r2SCAN run on ErCuSn in P6_3/mmc finished: cell volume per atom = 21.1 Å3/atom
r²SCAN shifted to the HSE06 gap run on Ba5Ru3O12 in Pnma finished: static refractive index n(0) = 2.26, electronic dielectric constant = 5.12, optical constant n at 589 nm = 2.43, long-wavelength Δn = 0.249, birefringence value (Δn) at λ = 589 nm = 0.387, direct optical absorption onset E_onset at 1 μm⁻¹ = 1.96 eV